Compound	System	Method	Remark	¹⁷O quadrupolar coupling constant C_Q [MHz]	EFG tensor asymmetry
amorphous In-Ga-Zn oxide (In:Ga:Zn = 3:1:2)	O atom (of a hydroxyl; neighbours In at 2.14 Å (which has 6 O), In at 2.31 Å (6 O), In at 2.46 Å (6 O); H at 0.977 Å; 0.98 Å from the defect) at interstitial H (charge +1; as a hydroxyl; nearest metals In at 2.6 Å, In at 2.7 Å, In at 2.8 Å, Ga at 2.8 Å and In at 2.9 Å)	LAK on r2SCAN geometries	such values missed their lab check; a learned potential made the glass	-5.79	0.44
amorphous In-Ga-Zn-O (In:Ga:Zn = 3:2:1)	O atom (of a hydroxyl; neighbours Ga at 1.88 Å (which has 5 O), In at 2.42 Å (5 O); H at 0.972 Å; 0.97 Å from the defect) at interstitial H (charge -1; as a hydroxyl; nearest metals Ga at 2.4 Å, In at 2.8 Å, In at 2.9 Å, In at 3.1 Å and Ga at 3.1 Å)	DFT-r2SCAN	such values missed their lab check; a learned potential made the glass; metals trap two of the electrons, and in HSE06 such forms are almost never as stable as charge +1; includes a lasting rearrangement of the glass	-6.38	0.80